Calculated properties

With r²SCAN, we obtain for neutral Se_Te (site 1 of 3) in Cd6S2SeTe3 (space group P3m1, #156) (36-site supercell) an average outward displacement of the defect's nearest neighbors of -0.139 Å and a largest displacement of a host atom of 0.143 Å.
With r²SCAN, we obtain for a neutral Ba vacancy (14-fold site) in Ba6Ag5Ga (space group C2/m) (24-atom cell) (remark: doubtful: the cell, or its vacuum, may be too small for this result) an average outward displacement of the defect's nearest neighbors of 0.096 Å and a largest displacement of a host atom of 1.051 Å.
With r²SCAN, we obtain for a neutral La vacancy in La2CoPtO6 (space group P21/c) (40-atom cell) an average outward displacement of the defect's nearest neighbors of 0.180 Å and a largest displacement of a host atom of 0.225 Å.
Calculations on a neutral Sn vacancy (8-fold site) in AgAu3Cu2Sn2 (space group Pm) (32-atom cell) with GGA-PBEsol yield an average outward displacement of the defect's nearest neighbors of -0.091 Å and a largest displacement of a host atom of 0.643 Å.
With r²SCAN, we obtain for neutral Hf_Cu in KCuHfS3 (space group Cmcm, #63) (36-site supercell) an average outward displacement of the defect's nearest neighbors of 0.120 Å and a largest displacement of a host atom of 0.194 Å.
With r²SCAN, we obtain for a neutral Si-on-Al antisite in YAlSi (space group P31m) (54-atom cell) an average outward displacement of the defect's nearest neighbors of 0.099 Å and a largest displacement of a host atom of 0.158 Å.
With r²SCAN, we obtain for neutral V_Nb (14-fold site) in Nb6WPt (space group I4/mmm, #139) (32-site supercell) an average outward displacement of the defect's nearest neighbors of -0.037 Å and a largest displacement of a host atom of 0.104 Å.
With r²SCAN, we obtain for neutral Ga_In in InGa2AlP4 (space group I-4, #82) (40-site supercell) an average outward displacement of the defect's nearest neighbors of -0.140 Å and a largest displacement of a host atom of 0.141 Å.
Calculations on neutral V_Pd in Ca2Pd3Ga (space group R-3m, #166) (24-site supercell) with r²SCAN yield an average outward displacement of the defect's nearest neighbors of -0.001 Å and a largest displacement of a host atom of 0.087 Å.
With r²SCAN, we obtain for a neutral Sn-on-Si antisite (site 1 of 3) in Sn7Ge6Si3 (space group Pm) (32-atom cell) an average outward displacement of the defect's nearest neighbors of 0.179 Å and a largest displacement of a host atom of 0.217 Å.
With r²SCAN, we obtain for neutral V_Ga (site 3 of 3) in MnCo3Ga2 (space group P-3m1, #164) (36-site supercell) (remark: doubtful: the result may have an error that comes from the set-up or the analysis) an average outward displacement of the defect's nearest neighbors of -0.040 Å.
Calculations on a neutral Ge-on-Cu antisite in YCuMnGe2 (space group I-4m2) (25-atom cell) with r²SCAN yield an average outward displacement of the defect's nearest neighbors of 0.145 Å and a largest displacement of a host atom of 0.147 Å.